Calculated properties

With r2SCAN, we obtain for a Ga atom (bonded to 5 O; to 4 O without the defect; 3.48 Å from the defect) at an O vacancy (charge +2; the missing O was bonded to 3 Ga; nearest metals Ga at 1.8 Å, Ga at 1.9 Å, Ga at 2.6 Å, Ga at 3.2 Å and Ga at 3.3 Å) in a-GaZnO (Ga:Zn = 5:1) (remark: not checked against measurements; a learned potential made the glass; includes a lasting rearrangement of the glass; without the cell's charged background, about 0.2 eV higher per unit of positive charge; with the core hole its sign may differ) an initial-state Ga 1s core-level binding energy shift relative to the Ga average in the defect-free film of 0.05 eV and an initial-state Ga 1s core-level shift (CLS) from the same atom's binding energy in the pristine structure of 0.03 eV.
Calculations on a Ga atom (bonded to 4 O; 3.89 Å from the defect) at interstitial H (charge +1; as a hydroxyl; nearest metals Ga at 2.2 Å, Ga at 2.4 Å, Ga at 2.6 Å, Ga at 3.1 Å and Zn at 3.3 Å) in amorphous Ga-Zn oxide (Ga:Zn = 2:1) with r2SCAN (remark: not checked against measurements; a learned potential made the glass; without the cell's charged background, about 0.2 eV higher per unit of positive charge; with the core hole its sign may differ) yield an initial-state Ga 1s core-level binding energy shift relative to the Ga average in the defect-free film of 0.16 eV and an initial-state Ga 1s core-level shift (CLS) from the same atom's binding energy in the pristine structure of -0.04 eV.
Calculations on a Ga atom (bonded to 5 O; 3.58 Å from the defect) at an O vacancy (charge +2; the missing O was bonded to 3 Ga; nearest metals Ga at 1.9 Å, Ga at 1.9 Å, Ga at 2.0 Å, Ga at 3.1 Å and Ga at 3.2 Å) in amorphous Ga2O3 with r2SCAN (remark: not checked against measurements; a learned potential made the glass; without the cell's charged background, about 0.2 eV higher per unit of positive charge; with the core hole its sign may differ) yield an initial-state Ga 1s core-level binding energy shift relative to the Ga average in the defect-free film of -0.14 eV and an initial-state Ga 1s core-level shift (CLS) from the same atom's binding energy in the pristine structure of 0.06 eV.
With r2SCAN, we obtain for a Ga atom (bonded to 5 O; 3.65 Å from the defect) at interstitial H (charge -1; as H on metal; nearest metals In at 1.8 Å, In at 2.1 Å, Ga at 2.7 Å, In at 3.2 Å and Ga at 3.4 Å) in amorphous In-Ga oxide (In:Ga = 1:1) (remark: not checked against measurements; a learned potential made the glass; usually not the lowest form at this charge; includes a lasting rearrangement of the glass; without the cell's charged background, about 0.2 eV higher per unit of positive charge; with the core hole its sign may differ) an initial-state Ga 1s core-level binding energy shift relative to the Ga average in the defect-free film of 0.12 eV and an initial-state Ga 1s core-level shift (CLS) from the same atom's binding energy in the pristine structure of 0.21 eV.
Calculations on a Ga atom (bonded to 5 O; 3.85 Å from the defect) at interstitial H (charge -1; as H on metal; nearest metals Zn at 1.8 Å, In at 2.0 Å, Zn at 2.6 Å, Ga at 2.8 Å and Ga at 2.9 Å) in amorphous In-Ga-Zn-O (In:Ga:Zn = 1:3:2) with r2SCAN (remark: not checked against measurements; a learned potential made the glass; usually not the lowest form at this charge; without the cell's charged background, about 0.2 eV higher per unit of positive charge; with the core hole its sign may differ) yield an initial-state Ga 1s core-level binding energy shift relative to the Ga average in the defect-free film of -0.04 eV and an initial-state Ga 1s core-level shift (CLS) from the same atom's binding energy in the pristine structure of -0.08 eV.
Calculations on a Ga atom (bonded to 4 O; 2.57 Å from the defect) at two interstitial H from a split H2 (charge 0; as one H on metal and a hydroxyl; the metals nearest to either H are Zn at 1.7 Å, Zn at 1.7 Å, Zn at 2.3 Å, Ga at 2.4 Å and Ga at 2.6 Å) in low-density amorphous InGaZnO4 (5.53 g/cm³) with r2SCAN (remark: not checked against measurements; a learned potential made the glass; with the core hole its sign may differ) yield an initial-state Ga 1s core-level binding energy shift relative to the Ga average in the defect-free film of 0.10 eV and an initial-state Ga 1s core-level shift (CLS) from the same atom's binding energy in the pristine structure of 0.15 eV.